r²SCAN run on Ir (space group Fm-3m), free-standing 0.68 nm thick (110) film, 5 atomic layers, 300 K, current along [1-10] (remark: not checked against measurements; magnetic here, unlike the bulk, perhaps spuriously; functionals differ widely on its moments) finished: width-normalized ballistic conductance at ΔE_F = -0.2 eV = 13.1 G₀/nm, width-normalized ballistic conductance at ΔE_F = -0.1 eV = 12.6 G₀/nm, width-normalized ballistic conductance at ΔE_F = +0.1 eV = 14.7 G₀/nm, width-normalized ballistic conductance at ΔE_F = +0.2 eV = 15.7 G₀/nm
transition-state theory with Eckart tunneling on PW6B95-D3(BJ)//ωB97X-D3(BJ) run on the gas-phase abstraction NiCl2 + H → NiCl + HCl (remark: not checked against measurements; in ωB97M-V at 300 °C it's limited by collisions, so only an upper bound; overstated, as the saddle lies below the reactants) finished: decadic logarithm of the reaction rate constant in cm³ per molecule per second at 100 °C in the high-pressure limit = -8.7, decadic logarithm of the reaction rate constant in cm³ per molecule per second at 200 °C in the high-pressure limit = -8.6, decadic logarithm of the reaction rate constant in cm³ per molecule per second at 300 °C in the high-pressure limit = -8.6, decadic logarithm of the reaction rate constant in cm³ per molecule per second at 400 °C in the high-pressure limit = -8.5